Simulation summary

| Crystal | Symmetry | Method | Effective mass of electrons [m₀] |
|---|---|---|---|
| Tl2CaBr8 | C2/m | r2SCAN+rVV10 | 0.42 |
| V(PO4)(OH) | P-1, no. 2 | r2SCAN+U | 3.20 |